η2-AlCu by r2SCAN -> formation enthalpy -0.24 eV atom⁻¹; vs observed: formation enthalpy -9.5 kcal/mol (298 K)
Li$_{2}$BF$_{5}$ in C2/c, No. 15 by TASK -> computed difference between the minimum direct gap and the fundamental gap with the TASK functional 0.00 eV
(210) Al$_{3}$Zn surface in Pm$\bar{3}$m, No. 221 by r2SCAN -> γ$_{surf}$ 1.01 J m-2
Cu3Au4In in I4/mmm by r2SCAN -> net spin moment 0.00 Bohr magnetons per atom